Ca2MgPd3Sb4 (P-4m2), neutral Sb vacancy (site 1 of 3), 30-atom cell / PBEsol / density of states within about 0.4 eV of the Fermi energy 0.376 states/eV per atom
Hf6Al2N (Fm-3m), neutral H interstitial, 36-atom cell / PBEsol / density of states within about 0.4 eV of the Fermi energy 0.711 states/eV per atom
tetragonal MgCoPd₆ (P4/mmm) / PBEsol / density of states within about 0.4 eV of the Fermi energy 1.107 states/eV per atom / spin polarisation in the vicinity of the Fermi level -33.80 % / max. atomic spin moment ms 2.071 Bohr magnetons
Ba3CaMg4 (P4/mmm) / PBEsol / density of states within about 0.4 eV of the Fermi energy 0.942 states/eV per atom
hexagonal Hf₃Ti₂In₃ (P6₃/mcm) / PBEsol / density of states within about 0.4 eV of the Fermi energy 1.046 states/eV per atom
rhombohedral ScCu₉Ga₂ (R-3m), silicon-on-gallium substitution (Si(Ga)), 1/8 substitution / r2SCAN / density of states within about 0.4 eV of the Fermi energy 0.454 states/eV per atom
tetragonal Y₂IrAuC (P4/mmm), nickel-on-gold substitution (Ni(Au)), doped with 25% nickel / HISS / density of states within about 0.4 eV of the Fermi energy 0.280 states/eV per atom
UOs2Si2 (C2/m), neutral Si vacancy, 30-atom cell / PBEsol / density of states within about 0.4 eV of the Fermi energy 1.219 states/eV per atom / spin polarisation in the vicinity of the Fermi level 3.15 % / total magnetization of the cell 0.996 Bohr magnetons / max. atomic spin moment ms 1.591 Bohr magnetons
tetragonal MnFe₄Ni₁₅ (P4/mmm), copper-on-iron substitution (Cu(Fe)) (site 2 of 2), doped with 25% copper / TASK / density of states within about 0.4 eV of the Fermi energy 0.660 states/eV per atom / spin polarisation in the vicinity of the Fermi level -58.71 % / total magnetization of the cell 23.04 Bohr magnetons / max. atomic spin moment ms 3.817 Bohr magnetons
tetragonal FeAgO₄ (I4₁/a) / PBEsol / density of states within about 0.4 eV of the Fermi energy 0.489 states/eV per atom
SrLa2InN (P4/mmm) / HSE12 / density of states within about 0.4 eV of the Fermi energy 0.307 states/eV per atom
CaScNi2Al4 (Amm2), Cd substituting for Ca, 1 in 4 / PBEsol / density of states within about 0.4 eV of the Fermi energy 0.477 states/eV per atom
monoclinic Ti₁₀CuSb₅ (C2), tungsten-on-titanium substitution (W(Ti)) (6-fold site), 1/20 substitution / r2SCAN+SOC / density of states within about 0.4 eV of the Fermi energy 0.830 states/eV per atom
TaWMo2N4 (C2), neutral W-on-Mo antisite (site 2 of 2), 24-atom cell / HSE06 / density of states within about 0.4 eV of the Fermi energy 0.416 states/eV per atom
V₂GaC MAX phase, bromine-on-carbon substitution (Br(C)), 1/8 substitution / r2SCAN+D3(BJ) / density of states within about 0.4 eV of the Fermi energy 0.622 states/eV per atom
tetragonal Hf₄Ni₃P₈ (P-4m2), zirconium-on-hafnium substitution (Zr(Hf)) (10-fold site), doped with 12.5% zirconium / rMS-RPBEl / density of states within about 0.4 eV of the Fermi energy 0.392 states/eV per atom